Calculated properties

1. bare Co(0001) slab, reaction Ru(EtCp)2 → C14H17Ru* + H* (by C-H scission; Ru(EtCp)2 = bis(ethylcyclopentadienyl)ruthenium) at a full inhibitor layer of butylphosphonic acid (bound by BuPO3H2 → PC4H10O3* + ½ H2; 5.4 per nm²), 1.47 nm² slab cell, gas phase at 10 Pa: transition-state theory on r2SCAN+rVV10 (remark: not checked against measurements; a structure isn't fully relaxed; a surface atom is drawn up, over an unknown barrier; from a constrained structure, not a true saddle; the final products' energy is unknown; the inhibitors move aside, over an unknown barrier; with estimated vibrations) log10 of the net rate per site in s⁻¹ at 150 °C, ignoring competing reactions -54.2, log10 of the net rate per site in s⁻¹ at 250 °C, ignoring competing reactions -44.1, log10 of the net rate per site in s⁻¹ at 350 °C, ignoring competing reactions -37.2
2. bare TiN(100), reaction RuO4 → RuO3* + O* at a full inhibitor layer of iodoethane (bound by EtI → C2H5* + I*; 1.7 per nm²), less one molecule per cell,, 1.78 nm² cell, gas at 10 Pa: transition-state theory on optB88-vdW//r2SCAN+rVV10 (remark: not checked against measurements; from a constrained structure, not a true saddle; its electronic state is in doubt; no saddle was found; other bonds change too; with estimated vibrations) log10 of the net rate per site in s⁻¹ at 150 °C, ignoring competing reactions 4.3, log10 of the net rate per site in s⁻¹ at 250 °C, ignoring competing reactions 4.3, log10 of the net rate per site in s⁻¹ at 350 °C, ignoring competing reactions 4.2
3. O-precovered W(110) (θ = 0.5 ML, threefold hollows, 2×1 structure), reaction HfCp(NMe2)3 → C11H22HfN3* + H* (by C-H scission, on the surface's metal atoms; HfCp(NMe2)3 = (cyclopentadienyl)tris(dimethylamido)hafnium), 1.13 nm² slab cell, gas phase at 10 Pa: transition-state theory on r2SCAN+rVV10 (remark: this method missed its lab check on sticking probabilities; assumes that the H is carried off; crowded by its periodic images) log10 of the net rate per site in s⁻¹ at 150 °C, ignoring competing reactions 2.8, log10 of the net rate per site in s⁻¹ at 250 °C, ignoring competing reactions 2.4, log10 of the net rate per site in s⁻¹ at 350 °C, ignoring competing reactions 0.8
4. amorphous SiO2 with 4.1 OH per nm², reaction [C6H5O]* + MoCl5 → Cl* + [C6H5O]MoCl4 at a full inhibitor layer of phenol (bound by phenol + OH* → C6H5O* + H2O; 4.1 per nm²), 1.45 nm² cell, gas at 10 Pa: transition-state theory on HSE06-D3(BJ)//r2SCAN+rVV10 (remark: not checked against measurements; one patch of a glass that a learned potential made; the slab has a lower form; with estimated vibrations) log10 of the net rate per site in s⁻¹ at 250 °C, ignoring competing reactions -21.3, log10 of the net rate per site in s⁻¹ at 400 °C, ignoring competing reactions -16.7, log10 of the net rate per site in s⁻¹ at 550 °C, ignoring competing reactions -13.7
5. amorphous HfO2 with 6.7 OH per nm², reaction O-[C3H9Si]* + InCp → O-In* + [C3H9Si]C5H5 (InCp = (cyclopentadienyl)indium) at a full inhibitor layer of (dimethylamino)trimethylsilane (bound by SiMe3(NMe2) + H* → SiC3H9* + C2H7N; 2.5 per nm²), 1.19 nm² cell, gas at 10 Pa: transition-state theory on HSE06-D3(BJ)//r2SCAN+rVV10 (remark: not checked against measurements; a higher saddle may lie on the way; from a constrained structure, not a true saddle; one patch of a glass that a learned potential made; with estimated vibrations) log10 of the net rate per site in s⁻¹ at 150 °C, ignoring competing reactions -24.4, log10 of the net rate per site in s⁻¹ at 250 °C, ignoring competing reactions -19.7, log10 of the net rate per site in s⁻¹ at 350 °C, ignoring competing reactions -16.5
6. non-crystalline Si₃N₄ with 4.3 surface NH₂ and 4.3 surface NH per square nanometer, reaction [C8H17O3P]H* + HfCl4 → [C8H17O3P]HfCl3* + HCl at a full inhibitor layer of octylphosphonic acid (bound by OctPO3H2 + NH2* → PC8H18O3* + NH3; 4.3 per nm²), less one molecule per cell,, 1.16 nm² slab cell, gas phase at 10 Pa: transition-state theory on optB88-vdW//r2SCAN+rVV10 (remark: not checked against measurements; a chelated product may be lower; from a constrained structure, not a true saddle; its edge-sharing tetrahedra may be unusually reactive; one patch of a glass that a learned potential made; the reference layer relaxed to a lower form; the separated products may be too high; the slab has a lower form; the top may be a constrained point on the way into the layer; with estimated vibrations) log10 of the net rate per site in s⁻¹ at 150 °C, ignoring competing reactions 1.2, log10 of the net rate per site in s⁻¹ at 250 °C, ignoring competing reactions 0.8, log10 of the net rate per site in s⁻¹ at 350 °C, ignoring competing reactions 0.6
7. 4H-SiC(0001) slab with every top-layer silicon atom terminated by one hydrogen atom, reaction Si-H* + Hf(NEtMe)4 → Si-NEtMe* + HfH(NEtMe)3 (Hf(NEtMe)4 = tetrakis(ethylmethylamido)hafnium), 1.56 nm² slab cell, gas phase at 10 Pa: transition-state theory on HSE06-D3(BJ)//r2SCAN+rVV10 (remark: r2SCAN+rVV10 missed its lab check on sticking probabilities; a lower path may exist; on the hexagonally stacked one of this polytype's two terraces; with estimated vibrations) log10 of the net rate per site in s⁻¹ at 150 °C, ignoring competing reactions -25.9, log10 of the net rate per site in s⁻¹ at 250 °C, ignoring competing reactions -21.9, log10 of the net rate per site in s⁻¹ at 350 °C, ignoring competing reactions -19.1, log10 of the net rate per site in s⁻¹ at 450 °C, ignoring competing reactions -17.1
8. clean amorphous Al₂O₃, reaction HfCl4 → HfCl3* + Cl* at a full inhibitor layer of aniline (bound by aniline → C6H6N* + H*; 2.7 per nm²), less one molecule per cell,, 1.11 nm² slab cell, gas phase at 10 Pa: transition-state theory on ωB97M-V//r2SCAN+rVV10 (remark: not checked against measurements; one patch of a glass that a learned potential made; the product can fall back, so it assumes a further step that takes 1 s; with estimated vibrations) log10 of the net rate per site in s⁻¹ at 150 °C, ignoring competing reactions 0.1, log10 of the net rate per site in s⁻¹ at 250 °C, ignoring competing reactions 0.3, log10 of the net rate per site in s⁻¹ at 350 °C, ignoring competing reactions 0.3
9. bare Ru(0001) slab, reaction Ru(tmm)(CO)3 → C7H5O3Ru* + H* (by C-H scission; Ru(tmm)(CO)3 = tricarbonyl(trimethylenemethane)ruthenium) at a full inhibitor layer of 1,3-diisopropylimidazol-2-ylidene (bound by IiPr → C9H15N2* + ½ H2; 1.9 per nm²), less one molecule per cell,, 1.57 nm² slab cell, gas phase at 10 Pa: transition-state theory on optB88-vdW//r2SCAN+rVV10 (remark: not checked against measurements; other bonds change too; with estimated vibrations) log10 of the net rate per site in s⁻¹ at 150 °C, ignoring competing reactions 4.2, log10 of the net rate per site in s⁻¹ at 250 °C, ignoring competing reactions 4.2, log10 of the net rate per site in s⁻¹ at 350 °C, ignoring competing reactions 4.1
10. bare Mo(110) slab, reaction Al(iBu)3 → Al(iBu)2* + iBu* (Al(iBu)3 = triisobutylaluminium) at a full inhibitor layer of butanethiol (bound by BuSH → C4H9S* + ½ H2; 5.9 per nm²), 1.54 nm² slab cell, gas phase at 10 Pa: transition-state theory on rev-vdW-DF2//r2SCAN+rVV10 (remark: not checked against measurements; a surface atom is drawn up, over an unknown barrier; from a constrained structure, not a true saddle; its electronic state is in doubt; the final products' energy is unknown; the inhibitors move aside, over an unknown barrier; with estimated vibrations) log10 of the net rate per site in s⁻¹ at 150 °C, ignoring competing reactions -96.6, log10 of the net rate per site in s⁻¹ at 250 °C, ignoring competing reactions -78.8, log10 of the net rate per site in s⁻¹ at 350 °C, ignoring competing reactions -66.7
11. native cobalt oxide, modelled as wurtzite CoO(0001) with 5.7 bridging OH/nm², reaction Ru(cymene)(chd) → Ru(cymene)* + chd (Ru(cymene)(chd) = (1,3-cyclohexadiene)(p-cymene)ruthenium), 1.40 nm² slab cell, gas phase at 10 Pa: transition-state theory on HSE06-D3(BJ)//r2SCAN+rVV10 (remark: r2SCAN+rVV10 missed its lab check on sticking probabilities; a higher saddle may lie on the way; a lower path may exist; the saddle covers only part of the step; with estimated vibrations) log10 of the net rate per site in s⁻¹ at 150 °C, ignoring competing reactions -13.6, log10 of the net rate per site in s⁻¹ at 250 °C, ignoring competing reactions -11.2, log10 of the net rate per site in s⁻¹ at 350 °C, ignoring competing reactions -9.5, log10 of the net rate per site in s⁻¹ at 450 °C, ignoring competing reactions -8.3
12. bare Cu(111) slab, reaction Ru(tmm)(CO)3 → Ru(CO)3* + tmm* (Ru(tmm)(CO)3 = tricarbonyl(trimethylenemethane)ruthenium) at a full inhibitor layer of 1,3-diisopropylimidazol-2-ylidene (bound by IiPr → IiPr*; 1.3 per nm²), 1.48 nm² slab cell, gas phase at 10 Pa: transition-state theory on rev-vdW-DF2//r2SCAN+rVV10 (remark: not checked against measurements; from a constrained structure, not a true saddle; the top may be a constrained point on the way into the layer; with estimated vibrations) log10 of the net rate per site in s⁻¹ at 150 °C, ignoring competing reactions -16.0, log10 of the net rate per site in s⁻¹ at 250 °C, ignoring competing reactions -13.6, log10 of the net rate per site in s⁻¹ at 350 °C, ignoring competing reactions -13.3
13. bare Pt(111) slab, reaction C4H10O3P* → C4H9O3P + H* at a full inhibitor layer of butylphosphonic acid (bound by BuPO3H2 → PC4H10O3* + ½ H2; 4.8 per nm²), in-plane cell area 1.67 nm²: transition-state theory on optB88-vdW//r2SCAN+rVV10 (remark: r2SCAN+rVV10 missed its lab check on layers' densities and losses; faster ways of decomposing weren't searched; other bonds change too; the reference surface relaxed to a lower form) log10 of the net rate per site in s⁻¹ at 150 °C, ignoring competing reactions -15.2, log10 of the net rate per site in s⁻¹ at 250 °C, ignoring competing reactions -8.2, log10 of the net rate per site in s⁻¹ at 350 °C, ignoring competing reactions -3.4, log10 of the net rate per site in s⁻¹ at 450 °C, ignoring competing reactions 0.0
14. a-WO₃ with 4.1 OH/nm² (W native oxide model), reaction O-H* + Ru(tmm)(CO)3 → O-Ru(CO)3(tmm·H)* (Ru(tmm)(CO)3 = tricarbonyl(trimethylenemethane)ruthenium) at a full inhibitor layer of 3-hexyne (bound by hexyne + H* → C6H11*; 2.7 per nm²), less one molecule per cell,, 1.46 nm² slab cell, gas phase at 10 Pa: transition-state theory on rev-vdW-DF2//r2SCAN+rVV10 (remark: not checked against measurements; one patch of a glass that a learned potential made; the product can fall back, so it assumes a further step that takes 1 s; with estimated vibrations) log10 of the net rate per site in s⁻¹ at 150 °C, ignoring competing reactions -16.4, log10 of the net rate per site in s⁻¹ at 250 °C, ignoring competing reactions -15.9, log10 of the net rate per site in s⁻¹ at 350 °C, ignoring competing reactions -15.6
15. Si(100)-(2×1), with one H on each dimer atom, carrying the product of Si-H* + Ru(C6H6)(chd) → Si-Ru(C6H6)(chd·H)*, reaction Ru(C6H6)(chd·H)* + H2 → Ru(chd·H)(H2)* + C6H6 (with the co-reactant's H-H bond parted), 1.18 nm² cell, gas at 10 Pa: transition-state theory on ωB97M-V//r2SCAN+rVV10 (remark: not checked against measurements; a higher saddle may lie on the way; a lower path may exist; with estimated vibrations) log10 of the net rate per site in s⁻¹ at 150 °C, ignoring competing reactions -9.3, log10 of the net rate per site in s⁻¹ at 250 °C, ignoring competing reactions -6.8, log10 of the net rate per site in s⁻¹ at 350 °C, ignoring competing reactions -5.0, log10 of the net rate per site in s⁻¹ at 450 °C, ignoring competing reactions -3.7
16. hydroxylated rutile SnO2(110), with 4.7 terminal OH and 4.7 bridging OH per nm², reaction O-[C3H9Si]* + HfCl4 → O-HfCl3* + [C3H9Si]Cl at a full inhibitor layer of (dimethylamino)trimethylsilane (bound by SiMe3(NMe2) + H* → SiC3H9* + C2H7N; 2.3 per nm²), 1.29 nm² cell, gas at 10 Pa: transition-state theory on rev-vdW-DF2//r2SCAN+rVV10 (remark: not checked against measurements; from a constrained structure, not a true saddle; sensitive to the slab's thickness; the top may be a constrained point on the way into the layer; with estimated vibrations) log10 of the net rate per site in s⁻¹ at 150 °C, ignoring competing reactions -16.2, log10 of the net rate per site in s⁻¹ at 250 °C, ignoring competing reactions -13.3, log10 of the net rate per site in s⁻¹ at 350 °C, ignoring competing reactions -11.3